Within scalar-relativistic r2SCAN, an isolated system of one neutral boron atom and one neutral neon atom (screened-to-unscreened ratio of the internuclear potential, for the lowest state found) (remark: not checked against measurements) is found to have a screening function (0.6 Å apart) of 0.0729, a screening function (0.7 Å apart) of 0.0473, a screening function (0.8 Å apart) of 0.0309, a screening function (0.9 Å apart) of 0.0205, a screening function (1 Å apart) of 0.0141 and a screening function (1.1 Å apart) of 0.0101. Within optB88-vdW//r2SCAN+rVV10, Mo(C6H6)2 adsorbed on a full inhibitor layer of butanethiol (bound by BuSH → C4H9* + S* + ½ H2; 2.7 per nm²) on W(110) (clean surface) (1.48 nm² surface unit cell) (remark: not checked against measurements; a structure isn't fully relaxed) is found to have a molecular adsorption energy (negative if bound) of -0.93 eV. Within r2SCAN+rVV10//rev-vdW-DF2, H₂O₂/Ir(111) (remark: the same calculation in rev-vdW-DF2 missed its lab check on binding energies) is found to have a harmonic free energy of adsorption at 10 Pa (200 °C) of 0.28 eV, a harmonic free energy of adsorption at 10 Pa (300 °C) of 0.51 eV and a harmonic free energy of adsorption at 10 Pa (400 °C) of 0.73 eV. Cl at the C position in 3C-carborundum (q = +1, defect density 1×10²⁰ cm⁻³, without phonon-carrier scattering) was studied in HSE06 (partly with r2SCAN force constants) + T-matrix and Boltzmann transport (remark: the same calculation in r2SCAN missed its lab check on dopants that give free carriers; from a small supercell, whose images affect the defect strongly), where its mean phonon-defect scattering rate from the mass change alone (2 THz) equals 0.048 ns⁻¹, its mean phonon-defect scattering rate from the mass change alone (3 THz) equals 0.27 ns⁻¹, its mean phonon-defect scattering rate from the mass change alone (4 THz) equals 1.0 ns⁻¹, its mean phonon-defect scattering rate from the mass change alone (6 THz) equals 8.7 ns⁻¹, its mean phonon-defect scattering rate from the mass change alone (8 THz) equals 44 ns⁻¹ and its mean phonon-defect scattering rate from the mass change alone (12 THz) equals 22 ns⁻¹. Within r²SCAN, Mg_Ga at the Ga core of the Lomer edge dislocation in cubic GaAs (gallium monoarsenide) (space group F4̄3m, cubic) (Burgers vector 1/2⟨110⟩, line along ⟨110⟩, glide plane (001), core structure: 5/7 ring, one defect per 16.0 Å of line) (remark: the crystal between the cell's cores is strongly sheared) is found to have a distance from Mg to its nearest atom (in the bulk, charge -1) of 2.54 Å and a Löwdin charge of Mg (in the bulk, charge -1) of 1.43 e. Within PBE0-D3(BJ)/SMD//B3LYP-D4, the wet chemical oxidation of the Ge-Si bond in SiGe (cluster model GeH₃-SiH₃) by aqueous H₂O₂ (extra explicit H2O: 3, etchant: 1 mol/L, reaction type: multistep oxidation) (remark: this method missed its lab check; in ωB97M-V/SMD it lies below a neighboring minimum, so is no barrier from that side) is found to have a Gibbs energy of the first transition state relative to the separated reactants (Si-O forms and 2 H transfers, 25 °C) of 92.8 kJ/mol. Within HSE06-D3(BJ)//r2SCAN+rVV10, the reaction Hf(MeCp)2Me2 → Hf(MeCp)2Me* + Me* (opening one of the surface's Si-Si bonds; Hf(MeCp)2Me2 = dimethylbis(methylcyclopentadienyl)hafnium) on Si(100)-(2×1), with one H on each dimer atom (1.18 nm² cell) (remark: r2SCAN+rVV10 missed its lab check on barriers; a lower path may exist; a structure isn't fully relaxed; crowded by its periodic images) is found to have an activation barrier (from the adsorbed state) of 1.73 eV and a transition-state energy (relative to the separated reactants) of 0.98 eV. Within r²SCAN, an O atom (bonded to 1 In and 2 Ga; 2.92 Å from the defect) at an O vacancy (charge 0; the missing O was bonded to 3 In; nearest metals In at 1.8 Å, In at 1.9 Å, In at 2.3 Å, Ga at 3.2 Å and Zn at 3.6 Å) in low-density amorphous structure of InGaZnO₄ at 4.75 grams per cubic centimetre (remark: not checked against measurements; a learned potential made the glass; with the core hole its sign may differ) is found to have an initial-state O 1s binding-energy shift (relative to its element's mean in the defect-free film) of 0.60 eV and an initial-state O 1s binding-energy shift (relative to the same atom without the defect) of 0.14 eV. The reaction O-SiH2(NEt2)* + H → O-SiH(NEt2)* + H2 (hydrogen abstraction by a radical; following O-H* + SiH2(NEt2)2 → O-SiH2(NEt2)* + HNEt2; the grafted Si is bonded to one O of the surface) on hydroxylated (101) surface of α-cristobalite SiO₂, 4.9 OH nm⁻², all single silanols (surface cell area 1.63 nm²) was studied in RPBE//r2SCAN+rVV10 (remark: not checked against measurements; no saddle was found), where its overall barrier (largest rise from any state to a later one, desorption included) equals 0.09 eV. Within r2SCAN+rVV10, bis(tert-butylimido)bis(dimethylamido)molybdenum adsorbed on Mo(110) (clean surface) (1.54 nm² surface unit cell) is found to have a change in the cell's dipole moment on adsorption (positive if its positive end points outward) of 1.26 e Å, a change in work function on adsorption of -1.52 eV, a zero-point correction to the adsorption energy of -0.04 eV and a harmonic entropy of adsorption (250 °C, 1 bar) of -308 J/(mol K). SiH₂N(CH₃)₂(ads) → SiHN(CH₃)₂(ads) + H(ads) on Si-terminated Mo₅Si₃(110) was studied in harmonic transition-state theory on optB88-vdW//rev-vdW-DF2 (remark: the same calculation in rev-vdW-DF2 missed its lab check on barriers; the barrier may be too low, as DFT didn't follow the whole path), where its log10 of the forward rate constant in s⁻¹ (200 °C) equals 5.7, its log10 of the forward rate constant in s⁻¹ (300 °C) equals 7.0, its log10 of the forward rate constant in s⁻¹ (400 °C) equals 7.9 and its log10 of the backward rate constant in s⁻¹ (300 °C, per site at unit coverages) equals 5.8. w-BeO with a 180° domain wall on (213̄0) (IDB*-type boundary kinked every 2½ cells, advancing by displacement of its kinks) was studied in LDA on r2SCAN+rVV10 geometries (remark: not checked against measurements), where its wall energy equals 281.3 mJ/m² and its barrier for the whole wall to move one step equals 201.3 mJ/m². Within one-shot HSE06 on r2SCAN+rVV10 orbitals and geometries, a freestanding (1̄01)-oriented monoclinic HfO₂ (P21/c) thin film with a thickness of 8 cation layers (1 O removed per 35 Å² of each surface, with 2 Cl added in place of each) (remark: not checked against measurements) is found to have a surface energy (mean of both faces, relative to the crystal and free HCl and H2O at 0 K) of 0.45 J/m2, an energy relative to the bulk monoclinic (P21/c) phase and free HCl and H2O at 0 K of 122.6 meV per cation, an energy change from the bare film (per O replaced by 2 Cl, taking up HCl and giving off H2O, negative if favorable) of -2.207 eV and a change in ionisation energy from the bare film (from the bulk band edge, mean of both faces) of 1.94 eV. Within r2SCAN+rVV10, Pt(MeCp)Me3 adsorbed on bare NiAl(110) (intact molecule, surface coverage 1.08 nm^-2) (remark: this method missed its lab check) is found to have an adsorption energy (negative if bound) of -0.71 eV. Within CCSD(T)//ωB97X-D3(BJ), the gas-phase dissociative ionization e⁻ + Ir(chd) → Ir⁺ + chd + 2 e⁻ (chd: 1,3-cyclohexadiene) (remark: not checked against measurements; a large triples correction; includes a large, rough spin-orbit shift; a ground state's spin is unsure) is found to have a thermochemical threshold energy at 0 K of 11.13 eV. CH₃CHCH* → CH₃CHC* + H* on Co(0001) was studied in rev-vdW-DF2 (remark: not checked against measurements), where its reaction energy (each species adsorbed separately) equals -0.31 eV. The reaction Si-H* + HfCl4 → Si-Cl* + HfHCl3 on Si0.5Ge0.5(100)-(2×1), with one H on each dimer atom (1.22 nm² cell) was studied in optB88-vdW//r2SCAN+rVV10 (remark: r2SCAN+rVV10 missed its lab check on barriers; one random arrangement of the alloy), where its activation barrier (from the adsorbed state) equals 1.14 eV and its transition-state energy (relative to the separated reactants) equals 0.53 eV. Within HSE06-D3(BJ)//r2SCAN+rVV10, the etch step (*N)2SiF2 + CHF3(g) → (*N)SiF3 + *N(CHF2) (CHF3 breaking the Si-N back bond; once the site has reacted with 1 HF) on amorphous Si3N4 with 4.3 F and 4.3 NH per nm² (at the Si that starts bonded to F at 1.58, F at 1.58, N at 1.72 and N at 1.74 Å, whose 1.72 Å bond breaks, 1.16 nm² cell) (remark: one patch of a glass that a learned potential made; one site of one small amorphous model; the surface is metastable, as it has a lower form) is found to have a calculated gap of the thin slab with its surface states (before the step) of 5.04 eV, a highest occupied level of the slab (before the step, relative to vacuum) of -6.97 eV, a lowest unoccupied level of the slab (before the step, relative to vacuum) of -1.93 eV and a calculated gap of the thin slab with its surface states (at the transition state) of 2.20 eV. Within PBEsol ΔSCF on r2SCAN+rVV10 geometries, a C atom (bonded to 3 H and Si; one of 3 alike) of intact adsorbed SiMe3(OMe) on bare Cu(111) slab (θ = 1.14 nm⁻²) (remark: its lab check passed, but had no case like this; the hole is probably overscreened in this small cell) is found to have a core-level C 1s binding energy (from the Fermi level, calibrated to one measured line) of 283.99 eV. Within r2SCAN+rVV10, polar orthorhombic (Pca21) Hf₀.₅Zr₀.₅O₂ with Ca on 3.12% of the cation sites and compensating vacancies on 1.56% of the O sites (εxx = εyy = -2% referred to the polar phase's (111) plane, this phase's own lowest-energy orientation, one SQS realization, Zr₁₆Hf₁₅CaO₆₃) (remark: not checked against measurements) is found to have a shortest edge of the pseudocubic cell of 5.014 Å, a middle edge of the pseudocubic cell of 5.053 Å and a longest edge of the pseudocubic cell of 5.207 Å. SnO₂ (P42/mnm) with a substitutional zirconium concentration of 1.7×10²¹ cm⁻³ (6.25% of the tin positions) (neutral dopants on a regular lattice, r2SCAN cell of the dopant-free crystal, SOC off) was studied in LAK on r2SCAN geometries (remark: not checked against measurements), where its band velocity relative to the undoped band's (corrected for the array's band folding, conduction band, at the level that one electron per dopant would reach) equals 0.98, its spectral weight kept by the unfolded band (conduction band, at the level that one electron per dopant would reach) equals 92 %, its share of the band on Zr (conduction band, at the level that one electron per dopant would reach) equals 1.1 % and its share of the band on the replaced atom before doping (conduction band, at the level that one electron per dopant would reach) equals 3.4 %. the gas-phase reaction SiMe3(NHiPr) → SiMe3(NH2) + propene was studied in PBE0-D3(BJ), where its magnitude of the transition state's imaginary frequency equals 788 cm-1, its C-H distance in the transition state (breaking bond) equals 1.777 Å, its N-C distance in the transition state (breaking bond) equals 1.583 Å and its N-H distance in the transition state (forming bond) equals 1.116 Å. single Sr atom on freestanding pristine monolayer 1T-SnS₂ was studied in HSE06+rVV10 on r2SCAN+rVV10 geometries (remark: not checked against measurements; a trap on the path costs more to leave), where its barrier to pass through the sheet from where it lands equals 2.38 eV. adsorbed layer of N atoms on Co/Si-terminated CoSi₂(110) (1.21 nm² surface supercell) was studied in optB88-vdW//rev-vdW-DF2 (remark: not checked against measurements; the surface itself rearranges; lies above a mixture of thinner and denser layers in rev-vdW-DF2), where its mean formation energy per adsorbate (7.4 per nm², against N2(g)) equals -0.39 eV.